Simulation summary

Calculations on Si on Nb's site in Nb in Im-3m with RPBE on r2SCAN geometries (remark: not checked against measurements) yield a solution energy (against bulk Si) of -1.00 eV.
Calculations on a substitutional titanium dopant in diamond cubic Si (uncharged) with DFT-r2SCAN yield a displacement of Ti from the lattice site of 0.00 Å.
Calculations on CH₄* dissociation to CH₃* + H* at the (111) surface of copper with RPBE//rev-vdW-DF2 (remark: not checked against measurements) yield a reaction energy (each species adsorbed separately) of 1.15 eV.
Calculations on gaseous C2F5Cl⁻ (doublet, much stretched, anion of: chloropentafluoroethane) with ωB97X-D3(BJ) yield a least positive Hirshfeld charge on one F atom of -0.13 e, a most positive Hirshfeld charge on one F atom of -0.09 e, a least positive Hirshfeld charge on one C atom of 0.00 e, a most positive Hirshfeld charge on one C atom of 0.16 e, a Hirshfeld charge on the Cl atom of -0.64 e and a lowest Hirshfeld spin population on one F atom of 0.00.
With scalar-relativistic LDA, we obtain for an isolated pair of neutral Mg and Au atoms (lowest electronic state found, head-on collision, by centre-of-mass energy) (remark: not checked against measurements) a distance of closest approach (at 1000 eV) of 0.556 Å and a distance of closest approach (at 3000 eV) of 0.3846 Å.
Calculations on gaseous AlMe(OH)⁻ (singlet, anion of: hydroxo(methyl)aluminium) with ωB97X-D3(BJ) yield a zero-point energy of 1.288 eV, a lowest harmonic wavenumber of 50 cm-1 and a highest harmonic wavenumber of 3915 cm-1.
With HSE06 on r2SCAN+rVV10 geometries, we obtain for a substrate-free HfO₂ film with a thickness of 6 cation layers, cut parallel to the (001) plane of the polar Pca21 crystal (polar c axis, 1×2 supercell, 2 OH⁻ adsorbed on the positive surface and as many H⁺ on the negative surface per 52 Å² cell) (remark: not checked against measurements) a surface energy (mean of both faces, relative to the crystal and free H2O at 0 K) of 1.2 J/m², an energy relative to the bulk monoclinic (P21/c) phase and free H2O at 0 K of 394.8 meV per cation and an energy of the crystal that it was cut from relative to the bulk monoclinic (P21/c) phase of 72.4 meV per cation.
Calculations on Al on Ti's site in tetragonal SrTiO3 in I4/mcm (charge +1, spin 1, about C1 symmetry, nucleus: O with 2 Ti at 1.90 to 2.04 Å and 2 Sr at 2.67 to 2.72 Å, 2.72 Å from the atom with the most spin, mean of 2 alike) with DFT-HSE06 (remark: some of the distortion may be the host's own) yield a principal ¹⁷O hyperfine value (smallest in size) of 0.61 MHz, a principal ¹⁷O hyperfine value (middle in size) of 0.71 MHz, a principal ¹⁷O hyperfine value (largest in size) of -13.3 MHz and a core-polarization part of the isotropic ¹⁷O hyperfine coupling of 3.98 MHz.
Calculations on the elementary step SiF₂* + * → SiF* + F* on CoSi₂(111) with Si termination with harmonic transition-state theory on r2SCAN+rVV10//rev-vdW-DF2 (remark: the same calculation in rev-vdW-DF2 missed its lab check on barriers) yield a log10 of the forward rate constant in s⁻¹ (200 °C) of 0.9, a log10 of the forward rate constant in s⁻¹ (300 °C) of 3.0, a log10 of the forward rate constant in s⁻¹ (400 °C) of 4.4, a log10 of the backward rate constant in s⁻¹ (300 °C, per site at unit coverages) of 4.2 and a log10 of the reaction probability per collision from the gas (300 °C) of 0.0.
Calculations on the reaction Si-O + H2 → Si-H + H-O of one molecule with one Si-O bond in borophosphosilicate glass (Si₂₈B₆P₄O₇₅, B:P:Si = 3:2:14) (in the cleavage product of an individual 1.61 Å Si–O bond chosen for a low-lying transition state, target Si bearing 4 O, departing O shared by 2 Si, bridging angle 149°) with r2SCAN+rVV10 (remark: the glass is a bond-switching model) yield a Bader charge of the attacked Si of 3.11 e, a Bader charge of the leaving O of -1.51 e, a Bader charge of the molecule's attacking H of -0.63 e and a Bader charge of the transferred H of 0.70 e.
Calculations on CHF3 adsorbed on bare Ir(111) (coverage 0.98 per nm², intact) with r2SCAN+rVV10 yield a net Bader charge on the adsorbate of -0.04 e and a work function change on adsorption of 0.12 eV.
Calculations on an O atom (neighbours In at 2.09 Å (which has 6 O), In at 2.14 Å (6 O), In at 2.18 Å (6 O), In at 2.48 Å (5 O)) in amorphous In-Ga-Zn oxide (In:Ga:Zn = 3:1:1) (defect-free, quenched sample 4, 1 eV broadening, energy scale calibrated to ZnO's measured peak) with r2SCAN with half a core hole (remark: not checked against measurements; a learned potential made the glass) yield a peak cross-section of the O K-edge absorption (1st of 2 peaks) of 0.83 Mb and a peak cross-section of the O K-edge absorption (2nd of 2 peaks) of 1.02 Mb.
With transition-state theory on rev-vdW-DF2//r2SCAN+rVV10, we obtain for tris(acetylacetonato)ruthenium adsorbed on a full inhibitor layer of acetic acid (bound by AcOH + OH* → C2H3O2* + H2O; 0.7 per nm²) on methylated amorphous SiO₂ as a model for SiOCH, with 2.8 Si–CH₃ nm⁻² and 1.4 OH nm⁻² (in-plane cell area 1.45 nm²) (remark: not checked against measurements; crowded by its periodic images; one patch of a glass that a learned potential made; the slab may have a lower form; with estimated vibrations) a Arrhenius activation energy of molecular desorption (250 °C) of 0.86 eV, a log10 of the rate constant of molecular desorption in s⁻¹ (150 °C) of 9.0, a log10 of the rate constant of molecular desorption in s⁻¹ (250 °C) of 11.0 and a log10 of the rate constant of molecular desorption in s⁻¹ (350 °C) of 12.3.
With rev-vdW-DF2 on r2SCAN+rVV10 geometries, we obtain for one H2 molecule on free-standing monolayer h-BN with a four-atom hole (one N and its three neighbours) whose 6 rim atoms each carry one H (remark: r2SCAN+rVV10 missed its lab check on the few such cases measured) an adsorption energy (in its physisorption well, negative if bound) of -0.070 eV.
With r2SCAN-D4/SMD//B3LYP-D4, we obtain for the HF-promoted aqueous hydrolysis of Si(OH)F₂-F at the Si-F bond (3 additional explicit water molecules, 1 M etchant, associative mechanism) (remark: this method missed its lab check) a Gibbs energy barrier at 25 °C (largest rise from the reactants or any minimum reached first, even off the path) of 57.6 kJ/mol and a log10 of the Eyring rate per bond in s⁻¹ (25 °C, 1 mol/L of etchant) of 2.7.
Calculations on an oxygen vacancy in sinoite (Si₂N₂O) (charge -2, atom: O with 2 Si at 1.63 to 1.67 Å, 3.6 Å from the defect) with HSE06 ΔSCF on r2SCAN geometries (remark: such values missed their lab check) yield a core-level O 1s binding-energy shift (relative to the perfect crystal) of -2.04 eV.